| compound | symmetry | method | volume [Å³/atom] |
|---|---|---|---|
| C14N2H6SeS | P1 | r²SCAN+D3(BJ) | 11.4 |